Simulation summary

Q: What does a mean-field microkinetic model on rev-vdW-DF2 (worse than guessing on published processes) give for thermal NiAl ALD with the precursor Ni(CO)₄ pulsed before the co-reactant AlH₃(N(CH₃)₃) on aluminum-terminated NiAl(100) (doses: 10 Pa for 2 s then 100 Pa for 10 s, with 5 s purges) (remark: this model missed its lab check; growth from the precursor alone may be false; the model has no sink for the precursor's carbon, so any that stays limits growth; saturation is unsure, as dense layers rebuild the surface; unlimited, CVD-like growth from an endless supply of gas, off the film's composition, with solid Al2O3 favoured; the co-reactant alone keeps depositing its own metal)?
A: The net areal density of Al atoms added per cycle at 400 °C is 1.1e+07 atoms/nm² and the net areal density of Ni atoms added per cycle at 400 °C is 41 atoms/nm².

Q: What does r2SCAN ΔSCF on r2SCAN+rVV10 geometries give for a Co atom (bonded to 5 C and Co; one of 2 alike) of intact adsorbed dicobalt hexacarbonyl tert-butylacetylene on hydroxylated monoclinic ZrO2(-111), with 4.5 bridging OH per nm² (coverage 0.75 per nm²) (remark: its lab check passed, but had no case like this; its calibration, in a metal, may not carry over; at best metastable, as a reacted form is lower; less sure, as electrons probably drifted into a level that the hole pulls down; less sure for a transition metal in a compound)?
A: The Co 2p3/2 BE (vs. E_vac of the adsorbate-free surface, one-point calibration to experiment) is 786.22 eV.

Task: estimate the RPBE//rev-vdW-DF2 result for the reaction Hf(CH3)* → Hf* + CH3* on Hf/N-terminated HfN(100).
Answer: activation energy from the adsorbed reactant 1.10 eV

Task: estimate the r²SCAN result for brittle cleavage along a (0001) sheet of Sn solutes occupying Ru lattice sites in Ru (P6₃/mmc, #194) (3.95 Sn per nm² or 1 per 4 primitive cells of the plane, neutral cell, cut between atomic planes 2.13 Å apart) (remark: r2SCAN probably overstates the clean faces' magnetism).
Answer: rigid-body separation energy E_sep at a crack opening of 0.25 Å 0.406 J/m², rigid-body separation energy E_sep at a crack opening of 0.45 Å 1.020 J/m², rigid-body separation energy E_sep at a crack opening of 0.49 Å 1.151 J/m², rigid-body separation energy E_sep at a crack opening of 0.65 Å 1.665 J/m², rigid-body separation energy E_sep at a crack opening of 0.9 Å 2.404 J/m² and rigid-body separation energy E_sep at a crack opening of 1.4 Å 3.485 J/m²

Task: estimate the RPBE//r2SCAN+rVV10 result for the reaction O-H* + Nb(OEt)5 → O-Nb(OEt)4* + EtOH (first ligand exchange) on α-cristobalite SiO₂(101) surface with 4.9 single silanol groups/nm² (1.63 nm² cell) (remark: r2SCAN+rVV10 missed its lab check on barriers).
Answer: Ea (largest rise from a local minimum to a saddle point) 0.13 eV, E(TS) − E(separated reactants) 0.50 eV, reverse Ea, largest rise from a local minimum to a saddle along the reverse path 0.48 eV and overall barrier for reaction and desorption, taken as the largest uphill energy difference from any earlier to any later state 0.50 eV

Q: What does r²SCAN give for an O atom (bonded to 2 Ga and 1 Zn; 3.86 Å from the defect) at an O vacancy (charge 0; the missing O was bonded to 2 Ga and 1 Zn; nearest metals Ga at 1.7 Å, Ga at 1.7 Å, Zn at 2.8 Å, Ga at 3.2 Å and Ga at 3.3 Å) in a-InGaZnO (In:Ga:Zn = 1:3:2) (remark: not checked against measurements; a learned potential made the glass; with the core hole its sign may differ)?
A: The initial-state O 1s binding energy relative to the average for oxygen in the defect-free film is -0.27 eV and the change in the atom's initial-state O 1s binding energy on introducing the defect is 0.01 eV.

Task: estimate the RPBE//rev-vdW-DF2 result for the splitting of SiCl₃CH₃* into CH₃* and SiCl₃* on the (010) face of NiSi terminated by nickel and silicon (b the shortest axis, c the longest) (remark: a lower path, on which other bonds change too, may exist; only an estimate, as no saddle converged).
Answer: transition-state energy referenced to the vapour-phase reactant 2.42 eV

Task: estimate the B3LYP-D4/C-PCM result for aqueous Si-O scission with HF as the etching species (SiF₃-OSi(OH)₃ cluster for SiO₂) (2 further explicit waters, etchant at 1 mol/L, associative path) (remark: this method missed its lab check).
Answer: free-energy increase ΔG at 25 °C between the two states identified by ωB97M-V as setting the barrier 44.9 kJ mol⁻¹

Q: What does RPBE give for CoO₂Pt (R3̄m, #166) (delafossite structure, in tension along [10-10], other stresses relaxed)?
A: The true axial stress σt under 15% tensile strain is 25.1 GPa, the true axial stress σt under 17.5% tensile strain is 25.3 GPa, the true axial stress σt under 18.8% tensile strain is 25.0 GPa and the true axial stress σt under 20% tensile strain is 24.3 GPa.

Task: estimate the RPBE//rev-vdW-DF2 result for hydrogen-assisted abstraction Rh(CH₂CHCH₂)₃* + H* → Rh(CH₂CHCH₂)₂* + CH₃CHCH₂* on Rh(111) precovered with 5.1 H per nm² (1.57 nm² cell) (remark: a lower path, on which other bonds change too, may exist; the path may rise further; only an estimate, as no saddle converged).
Answer: barrier height from the separately adsorbed reactants 0.53 eV

Task: estimate the binary-encounter-Bethe (BEB) theory on Hartree-Fock orbitals with an ωB97M-V threshold result for gaseous SiF2(NiPr2) (name: (diisopropylamido)difluorosilicon) (remark: this method missed its lab check).
Answer: peak electron-impact total ionization cross section (TICS) 21.2 Å²

Task: estimate the r2SCAN with semicore states result for an In atom (bonded to 6 O at 2.09 to 2.59 Å) in amorphous In-Zn oxide (In:Zn = 1:1) (defect-free, quenched sample 5) (remark: such values missed their lab check, which had only other elements; a learned potential made the glass).
Answer: indium-115 quadrupolar coupling C_Q -253 MHz

Task: estimate the HSE06 on r2SCAN geometries result for a Zn atom (neighbours O at 1.93, 2.07 and 2.17 Å; H at 1.59 Å; nearest metal Ga at 2.72 Å; 1.59 Å from the defect) at an O vacancy with one H 2.3 Å away (charge 0; as H on metal; the missing O was bonded to 1 Ga and 2 Zn; the metals nearest to the vacant site are Ga at 1.7 Å, Zn at 1.8 Å, Zn at 2.2 Å, Zn at 2.6 Å and Ga at 3.2 Å) in a-InGaZnO (In:Ga:Zn = 1:3:6) (remark: not checked against measurements; a learned potential made the glass; the isotropic part lacks core polarization; this form is never the stable one in HSE06).
Answer: zinc-67 isotropic hyperfine constant -22.6 MHz, smallest-magnitude principal component of the zinc-67 hyperfine interaction -11.7 MHz, intermediate-magnitude principal value of the ⁶⁷Zn hyperfine tensor -24.7 MHz and zinc-67 principal hyperfine parameter A of largest magnitude -31.4 MHz

Task: estimate the r²SCAN result for a phosphorus-for-sulfur substitution in zincblende SZn (F4̄3m, #216) (net spin 0 μB at charge +1 and 1 μB at charge 0) (remark: the spin is unsure; one charge would lose its carrier to a band; one vibration describes it poorly; such barriers missed their lab check, and real ones can be far lower).
Answer: classical barrier for electron capture at charge state +1 (configuration-coordinate diagram) 0.00 eV

Q: What does r2SCAN ΔSCF on r2SCAN+rVV10 geometries give for an N atom (bonded to 2 C and Si, and to W of the surface; one of 3 alike) of intact adsorbed SiH(NMe2)3 on W(110) (clean surface) (coverage 0.88 per nm²) (remark: not checked against measurements; at best metastable, as a reacted form is lower)?
A: The EB(N 1s) + Φ(adsorbate-free surface) − EB(N 1s, N bonded to 2 C and Si in gas-phase SiH(NMe2)3) is 0.44 eV, the initial-state part of the N 1s shift (relative to N bonded to 2 C and Si in gaseous SiH(NMe2)3, after adding the adsorbate-free surface's work function) is 3.04 eV and the final-state (screening) part of the N 1s shift (relative to N bonded to 2 C and Si in gaseous SiH(NMe2)3, after adding the adsorbate-free surface's work function) is -2.60 eV.

Q: What does optB88-vdW//rev-vdW-DF2 give for the dissociation of adsorbed HCHO into adsorbed HCO and H on F-precovered Mo(110) (10.7 F atoms per nm²) (1.12 nm² cell) (remark: not checked against measurements; the layer rearranges into a higher form than its reference, and a lower one may exist; the layer has a lower arrangement that the search missed)?
A: The reaction energy relative to isolated adsorbed species, without coadsorbate interactions is -0.46 eV.